Calculated properties

monoclinic hafnia (No. 14), substitutional barium on the hafnium site next to a vacant oxygen site, charge -3, spin 1/2, on the O site with 3 Hf at a mean 2.08 Å, about C1 symmetry, nucleus: O with 4 Hf at 2.11 to 2.41 Å, 2.41 Å from the atom with the most spin | HSE06 | smallest-magnitude principal value of the ¹⁷O hyperfine tensor -6.00 MHz | ¹⁷O principal hyperfine coupling constant (middle by magnitude) -6.40 MHz | oxygen-17 hyperfine interaction tensor eigenvalue farthest from zero -9.68 MHz | core contribution to the ¹⁷O Fermi contact term 0.70 MHz
corundum (aluminum oxide), substitutional silicon on the aluminum site next to substitutional zinc on the aluminum site, charge +1, spin 1/2, about C1 symmetry, nucleus: O with 3 Al at 1.87 to 1.94 Å and 1 Zn at 2.06 Å, 2.56 Å from the atom with the most spin | HSE06 | smallest-magnitude principal value of the ¹⁷O hyperfine tensor 5.25 MHz | ¹⁷O principal hyperfine coupling constant (middle by magnitude) 5.32 MHz | oxygen-17 hyperfine interaction tensor eigenvalue farthest from zero -97.0 MHz | core contribution to the ¹⁷O Fermi contact term 28.5 MHz
low quartz (silicon dioxide), iridium at an interstitial site, charge +2, spin 1/2, about C1 symmetry, nucleus: O with 2 Si at 1.61 to 1.62 Å, 3.5 Å from the atom with the most spin | HSE06 | smallest-magnitude principal value of the ¹⁷O hyperfine tensor -0.56 MHz | ¹⁷O principal hyperfine coupling constant (middle by magnitude) -0.57 MHz | oxygen-17 hyperfine interaction tensor eigenvalue farthest from zero -3.51 MHz | core contribution to the ¹⁷O Fermi contact term 0.57 MHz
baddeleyite (zirconium dioxide), substitutional technetium on the zirconium site, charge +2, spin 1/2, about C1 symmetry, nucleus: O with 1 Tc at 2.15 Å, 3 Zr at 2.18 to 2.31 Å and 2 O at 2.38 to 2.44 Å, 2.15 Å from the atom with the most spin | HSE06 | smallest-magnitude principal value of the ¹⁷O hyperfine tensor 1.15 MHz | ¹⁷O principal hyperfine coupling constant (middle by magnitude) -2.43 MHz | oxygen-17 hyperfine interaction tensor eigenvalue farthest from zero 8.84 MHz | core contribution to the ¹⁷O Fermi contact term -1.92 MHz